First-principles data

| crystal | space group | method | magnitude of the Os spin magnetic moment with spin-orbit coupling [Bohr magnetons] |
|---|---|---|---|
| CsRb2OsCl8 (cesium rubidium osmium chloride) | No. 10 | r²SCAN+rVV10 | 1.52 |